Simulation summary

- HoCo2Si2 (space group I4/mmm), (101) surface, ending in half a plane of Ho over Co: DFT (r2SCAN) WF 3.47 eV
- Zr2Zn (space group I4/mmm), (101) surface, ending in Zr over Zn: DFT (r2SCAN) WF 3.29 eV
- rhombohedral Sr14Al8Ge3 (space group #148), (01-12) face, terminated by 2 Sr over Al: DFT (r2SCAN) WF 2.57 eV
- tetragonal NdMnGeH (space group #129), (102) face, terminated by MnH over Ge: DFT (r2SCAN) WF 3.46 eV
- monoclinic La3RuSi3 (space group #12), (001) face, terminated by La over Si: DFT (r2SCAN) WF 2.35 eV
- orthorhombic BaY4S6 (space group #63), (001) face, terminated by S over Y: DFT (r2SCAN) WF 3.64 eV
- orthorhombic BaAg2GaSn (space group #44), (001) face, terminated by Ba over Ga: DFT (r2SCAN) WF 1.99 eV
- orthorhombic Ba8IrPt2Au (space group #65), (001) face, terminated by Ba2Au over Pt: DFT (r2SCAN) WF 2.42 eV
- hexagonal BaNi9P5 (space group #194), (10-10) face, terminated by a half layer of Ba over 2 Ni: DFT (r2SCAN) WF 3.13 eV
- orthorhombic ZrRhZn (space group #63), (010) face, terminated by Rh over Zr: DFT (r2SCAN) WF 3.83 eV
- orthorhombic TiNiIrPt (space group #47), (111) face, terminated by TiNiIrPt over TiNiIrPt: DFT (r2SCAN) WF 5.08 eV
- Mg3MnNi2 (space group Fd-3m), (110) surface, ending in half a plane of Ni over 2 Mg: DFT (r2SCAN) WF 3.80 eV
- hexagonal LaMgGa (space group #189), (0001) face, terminated by Mg3Ga2 over La3Ga: DFT (r2SCAN) WF 3.68 eV
- cubic Ba3Bi4O12 (space group #229), (310) face, terminated by a half layer of O over 2 O and Ba2Bi2O2: DFT (r2SCAN) WF 5.58 eV
- hexagonal SrRh6SiAs3 (space group #187), (10-10) face, terminated by a half layer of As over Rh: DFT (r2SCAN) WF 4.09 eV
- TiCuB (space group Cmcm), (010) surface, ending in Ti over B: DFT (r2SCAN) WF 3.38 eV